{"formula": "Mo1 P1", "sg": "P6̄m2", "case": "nickel substituting for molybdenum", "xc": "RPBE on r2SCAN geometries", "remark": "not checked against measurements", "dissolution energy of Ni with elemental bulk Ni and Mo as reference states [eV]": 1.47}
{"formula": "m-HfO₂(001), bare and reconstructed, then with O replaced by 2 Br at 2.8 per nm²", "case": "recoil ejection of HfBr2 from the surface, kick along the outward normal to the group HfBr2 as a whole with ligands that it shared with its neighbours, which has 3 Hf-O and 2 Br-Hf bonds to the surface and whose Hf lies 2.47 Å below the highest atom, 1.06 nm² cell at 0 K, one trajectory after a recoil of 11.77 eV, the departing fragment being the kicked atoms with any ligands that hung on them, less any that have broken away", "xc": "r2SCAN molecular dynamics", "remark": "may be off, as the trajectory didn't conserve energy well", "restoring force acting on the outgoing fragment, t = 20.04 fs [eV/Å]": 5.13, "restoring force acting on the outgoing fragment, t = 44.04 fs [eV/Å]": 5.79, "restoring force acting on the outgoing fragment, t = 71.04 fs [eV/Å]": 3.55, "restoring force acting on the outgoing fragment, t = 104.04 fs [eV/Å]": 3.57, "restoring force acting on the outgoing fragment, t = 146.04 fs [eV/Å]": 2.40, "restoring force acting on the outgoing fragment, t = 203.04 fs [eV/Å]": 0.32}